First-principles data

At the transition-state theory on optB88-vdW//r2SCAN+rVV10 level, the reaction O-H* + Hf(NMe2)4 → O-Hf(NMe2)3* + HNMe2 (Hf(NMe2)4 = tetrakis(dimethylamido)hafnium) at a full inhibitor layer of butylphosphonic acid (bound by BuPO3H2 + OH* → PC4H10O3* + H2O; 5.4 per nm²), less one molecule per cell, on a-Al2O3 (7.2 OH/nm²) (10 Pa gas pressure, 1.11 nm² cell) (remark: not checked against measurements; from a constrained structure, not a true saddle; one patch of a glass that a learned potential made; the reference layer relaxed to a lower form; the slab has a lower form; with estimated vibrations) shows a log10 of the rate constant of the reaction from the adsorbed state in s⁻¹ (250 °C) of -49.9.
According to r2SCAN ΔSCF on r2SCAN+rVV10 geometries, an N atom (in C6H18HfN3; bonded to 2 C and Hf) of the adsorbed product of the step Hf(NMe2)4 → Hf(NMe2)3* + NMe2* on adsorbate-free W (110) facet (adsorption density 0.88 nm⁻²) (remark: its lab check passed, but had no case like this; the product may have lower forms; the hole is probably overscreened in this small cell; a charge-transfer final state, so the main line may lie higher) has a core-level N 1s binding energy (from the Fermi level, calibrated to one measured line) of 398.12 eV.
At the r²SCAN level, an O atom (bonded to 1 In, 1 Ga and 2 Zn; 2.80 Å from the defect) at an O vacancy holding two H (charge +2; as one H on metal and a hydroxyl; the missing O was bonded to 2 In, 1 Ga and 1 Zn; nearest metals In at 2.0 Å, Zn at 2.1 Å, Ga at 2.3 Å, In at 2.8 Å and Zn at 3.2 Å) in amorphous InGaZnO4 (remark: not checked against measurements; a learned potential made the glass; without the cell's charged background, about 0.2 eV higher per unit of positive charge; with the core hole its sign may differ) shows an initial-state O 1s binding-energy shift (relative to its element's mean in the defect-free film) of 0.51 eV and an initial-state O 1s binding-energy shift (relative to the same atom without the defect) of 0.50 eV.
According to HSE06 on r2SCAN geometries, a Ga atom (bonded to 4 O; 2.93 Å from the defect) at an O vacancy (charge +2; the missing O was bonded to 2 Ga and 1 Zn; nearest metals Zn at 1.9 Å, Ga at 2.2 Å, Zn at 2.5 Å, Zn at 2.6 Å and Ga at 2.9 Å) in non-crystalline In–Ga–Zn oxide with [In]:[Ga]:[Zn] = 1:1:2 (remark: such values missed their lab check; a learned potential made the glass; includes a lasting rearrangement of the glass) has a quadrupole coupling C_Q of ⁷¹Ga of -11.8 MHz.